Simulation summary

DFT (r2SCAN) run on BaZrTeO6 [No. 163] finished: elastic stiffness C11 = 197 GPa, elastic stiffness C12 = 104 GPa, elastic stiffness C13 = 49.8 GPa, elastic stiffness C33 = 91.6 GPa, elastic stiffness C44 = 33.7 GPa, elastic stiffness C15 = 14.6 GPa
DFT (r2SCAN) run on Y2Pd3 [Immm] finished: ħω_p = 4.29 eV, rms band velocity at the Fermi level = 5.29 ×10⁵ m/s, resistivity–mean free path product (ρλ) = 15.1 ×10⁻¹⁶ Ω m², smallest principal plasma frequency = 4.09 eV, largest principal plasma frequency = 4.51 eV, ρ × λ (best axis) = 13.6 ×10⁻¹⁶ Ω m²
hybrid DFT (HSE06) run on PbTiO3 [C2/c] finished: calculated band-gap energy = 3.9 eV
r2SCAN+rVV10 run on RbTl3Br6 [No. 14] finished: mean atomic volume = 35 A^3/atom
DFT (r2SCAN) run on Zr2RuGe2 [C2/m] finished: N_4d(EF) of Zr in states/(eV·Zr atom) = 0.49, N_4d(EF) of Ru in states/(eV·Ru atom) = 0.51, N_4s(EF) of Ge in states/(eV·Ge atom) = 0.006, N_4p(EF) of Ge in states/(eV·Ge atom) = 0.098
DFT (r2SCAN) run on La2TiPd3Sb4 [No. 115] finished: nearest-neighbour bond length d(Pd–Sb) = 2.62 angstrom, nearest-neighbour bond length d(Ti–Sb) = 2.76 angstrom, nearest-neighbour bond length d(La–Pd) = 3.47 angstrom
DFT (r2SCAN) run on Cu3SeS2 [No. 63] finished: reflectivity at 450 nm = 29 %, reflectivity at 550 nm = 22 %, reflectivity at 633 nm = 16 %, reflectivity at 650 nm = 15 %
DFT (r2SCAN) run on HfCu4Zn4 [No. 139] finished: ħω_p = 5.49 eV, rms band velocity at the Fermi level = 7.34 ×10⁵ m/s, resistivity–mean free path product (ρλ) = 12.5 ×10⁻¹⁶ Ω m², smallest principal plasma frequency = 4.27 eV, largest principal plasma frequency = 7.34 eV, ρ × λ (best axis) = 7.59 ×10⁻¹⁶ Ω m²
DFT (r2SCAN) run on Er10Ru10C19 [No. 8] finished: N_5d(EF) of Er in states/(eV·Er atom) = 0.21, N_4d(EF) of Ru in states/(eV·Ru atom) = 0.77, N_2p(EF) of C in states/(eV·C atom) = 0.15
r2SCAN+rVV10 run on Rb2ThI4Cl2 [No. 12] finished: average Rb Bader charge = 0.86 e, average Th Bader charge = 2.38 e, average I Bader charge = -0.67 e, average Cl Bader charge = -0.72 e
r2SCAN+rVV10 run on C6H4BO2Cl [No. 15] finished: elastic stiffness C11 = 27.5 GPa, elastic stiffness C12 = 2.6 GPa, elastic stiffness C13 = 3.0 GPa, elastic stiffness C22 = 43.2 GPa, elastic stiffness C23 = 3.4 GPa, elastic stiffness C33 = 20.5 GPa
DFT (r2SCAN) run on CaC2-III [No. 12] finished: elastic stiffness C11 = 99.2 GPa, elastic stiffness C12 = 25.2 GPa, elastic stiffness C13 = 65.4 GPa, elastic stiffness C22 = 106 GPa, elastic stiffness C23 = 30.1 GPa, elastic stiffness C33 = 88.2 GPa
r2SCAN+U run on Cs2MnO4 [No. 62] finished: number of 5p electrons per cesium atom in filled states = 5.9, VBM-referenced center of mass of the occupied Cs 5p partial DOS = -7.61 eV, number of 3d electrons per manganese atom in filled states = 4.8, VBM-referenced center of mass of the occupied Mn 3d partial DOS = -5.05 eV, number of 2p electrons per oxygen atom in filled states = 4.8, VBM-referenced center of mass of the occupied O 2p partial DOS = -3.21 eV
hybrid DFT (HSE06) run on CaTiIrO6 [No. 163] finished: calculated band-gap energy = 2.0 eV
r2SCAN+U run on Sr3ScV2O9 [P-3m1] finished: μ_0M_s = 0.065 T, spin polarization of the density of states at the Fermi level = 100 %
r2SCAN shifted to the HSE06 gap run on Ho2SiO4Se [No. 57] (remark: 4f levels left out) finished: photon energy hν at the 1 per micron onset of direct absorption = 3.81 eV, calculated onset energy in excess of the band gap Eg = 0.09 eV, photon energy hν at the 10 per micron onset of direct absorption = 3.95 eV, direct contribution to the absorption coefficient at 589 nm = 0.00 per μm, photovoltaic efficiency limit of a 0.5 μm film from direct optical transitions = 0.2 %
DFT (r2SCAN) run on MgMoB4 [P6/mmm] (remark: metallic, and in good metals electrons carry most of the heat) finished: bulk modulus divided by modulus of rigidity = 1.12, compressional wave velocity = 9.68 km/s, transverse elastic wave velocity vt = 6.18 km/s, mean sound speed = 6.79 km/s, Debye temperature θD = 970 K, amorphous limit of the lattice thermal conductivity = 2.8 W m-1 K-1
DFT (r2SCAN) run on Ag6CrF12 [No. 148] finished: ħω_p = 0.51 eV, rms band velocity at the Fermi level = 0.82 ×10⁵ m/s, resistivity–mean free path product (ρλ) = 165 ×10⁻¹⁶ Ω m², smallest principal plasma frequency = 0.32 eV, largest principal plasma frequency = 0.59 eV, ρ × λ (best axis) = 128 ×10⁻¹⁶ Ω m²
r2SCAN+rVV10 run on Hg3SnO2F6 [No. 164] finished: mean atomic volume = 17 A^3/atom
DFT (r2SCAN) run on Sc4ZnS2 [No. 63] finished: Vzz at the Zn nucleus = -1.92 ×10²¹ V/m², EFG asymmetry parameter η at the Zn site = 0.01, magnitude of the Zn quadrupole coupling constant = 5.66 MHz, highest Zn NQR frequency = 1.70 MHz, Vzz at the S nucleus = -0.53 ×10²¹ V/m², EFG asymmetry parameter η at the S site = 0.89
r2SCAN+rVV10 run on GeSbS [No. 12] finished: elastic stiffness C46 = -1.8 GPa
r2SCAN+rVV10 shifted to the HSE06 gap run on C12H28Cl2CuN4O2 [P-1] finished: index of refraction at 589 nm for light polarized 9° from the c-axis = 1.63, refractive index n at 27° from [010] (λ = 589 nm) = 1.66, 589 nm refractive index along an indicatrix axis inclined at 30° to a = 1.70
hybrid DFT (HSE06) run on Tl2SrMgF6 [No. 12] finished: calculated band-gap energy = 5.4 eV
r2SCAN+rVV10 run on SmHoCl3 [No. 12] finished: E_form = -2.2 eV/atom